{"compound": "YBi₂O₄Br", "space_group": "P4/mmm", "method": "r2SCAN meta-GGA", "computed band gap [eV]": 1.79}
{"compound": "Ag₇Zn₁₆AuB₈O₃₂", "space_group": "I-42m", "system": "spin polarization neglected", "method": "r²SCANh", "computed band gap [eV]": 1.46}